At the LDA against the same mixture level, TaVH3 (space group P4/nmm) (compare: mixture) shows an energy above the competing phase assemblage in the local-density approximation of 17 meV/atom.
At the LDA against the same mixture level, LiPtAl2 (space group Fm-3m) (compare: mixture) shows an energy above the competing phase assemblage in the local-density approximation of -28 meV/atom.
According to LDA against the same mixture, MgGa3Ge (space group P4/nmm) (compare: mixture) has an energy above the competing phase assemblage in the local-density approximation of 79 meV/atom.
According to LDA against the same mixture, SrPd9As2P3 (space group P63/mmc) (compare: mixture) has an energy above the competing phase assemblage in the local-density approximation of 32 meV/atom.